Calculated properties

compound; system; method; remark; result
cubic SrTiO3; Ru_Ti; r2SCAN with HSE06 band edges; "not converged with the cell's size; less sure for a partly filled d or f shell; a charge may not be stable; the host's gap is unsure"; "(4+/3+) CTL above the VBM 0.67 eV; (4+/3+) CTL below the CBM 2.66 eV"
gaseous MoHCl3; name: trichlorohydridomolybdenum; ωB97M-V//ωB97X-D3(BJ); -; 2S+1 (ground state) 3
amorphous Al2O3 (7.2 F nm⁻²); ligand transfer F* + Sn(acac)2 → acac* + SnF(acac), which hands acac to a top Al atom (originally bonded to 2 O and 2 F), 1.11 nm² cell; r2SCAN+rVV10; "one patch of a glass that a learned potential made; the surface is metastable, as it has a lower form"; "Bader charge of the reacting Al atom at the transition state 2.61 e; Bader charge of the reacting F atom at the transition state -0.86 e; Bader charge of the reacting Sn atom at the transition state 1.50 e"
two-atom system of uncharged Mg and Sb in free space; lowest electronic state found, relative to the separate atoms; scalar-relativistic MP2; not checked against measurements; "interaction potential at an internuclear distance of 1.2 Å 46.43 eV; interaction potential at an internuclear distance of 1.3 Å 32.16 eV; interaction potential at an internuclear distance of 1.4 Å 22.76 eV; interaction potential at an internuclear distance of 1.5 Å 16.35 eV; interaction potential at an internuclear distance of 1.6 Å 11.68 eV; interaction potential at an internuclear distance of 1.8 Å 5.707 eV"
amorphous indium gallium zinc oxide with an atomic ratio of In:Ga:Zn = 1:1:2; "Ga atom (bonded to 4 O; 2.46 Å from the defect) at an O vacancy holding two H (charge +2; as one H on metal and a hydroxyl; the missing O was bonded to 3 In and 1 Zn; nearest metals Zn at 1.9 Å, In at 2.0 Å, In at 2.3 Å, In at 2.9 Å and Zn at 3.7 Å)"; DFT-r2SCAN; "such values missed their lab check; a learned potential made the glass; the sign means little, as η is near 1"; "⁷¹Ga quadrupole coupling C_Q (eQV_zz/h) -15.0 MHz; EFG asymmetry parameter η 0.93"
hydrogen interstitial (H_i) in a-In-Ga-Zn-O with In:Ga:Zn = 4:1:1; -; DFT-r2SCAN; "a learned potential made the glass; not checked against measurements; leaves out levels buried in the valence band; some of its traps are shallow in r2SCAN, and may ionise in a larger cell"; standard deviation over sites of the filled Kohn-Sham defect level (charge -1, as a hydroxyl beside two trapped electrons) 0.32 eV
SiBr2(ads) on Mo5Si3(110) with Si termination; -; RPBE//rev-vdW-DF2; the same calculation in rev-vdW-DF2 missed its lab check; "binding energy to the surface (negative if bound) -1.80 eV; energy of formation from HBr(g), SiH4(g) and H2(g) -1.94 eV"
fluorinated β-Ga2O3(010), with 11.6 F per nm²; reaction Ga* + 3 F* + 2 HI(g) → Ga vacancy + GaFI2(g) + 2 HF(g) at a top Ga atom (originally bonded to 3 F and 2 O), 1.37 nm² cell; ωB97M-V//r2SCAN+rVV10; "r2SCAN+rVV10 missed its lab check on which materials etch; the surface is metastable, as it has a lower form"; overall reaction energy, normalized per atom removed 3.71 eV